DFT results

| formula | symmetry | case | functional | calculated smallest direct gap [eV] |
|---|---|---|---|---|
| tetragonal AlTaO4 (aluminum orthotantalate) | I41md, #109 | - | GW (G₀W₀@HSE06) | 4.940 |
| rhombohedral CsK2Cu3As2 | R-3m, #166 | at 2 GPa | DFT (PBEsol) | 0.769 |
| rhombohedral CsNa2YCl6 | R3, #146 | - | hybrid DFT (HSE06) | 6.615 |
| triclinic SrScF5 | P-1, #2 | on the lattice of SrAuF5 | GW (G₀W₀@HSE06) | 8.806 |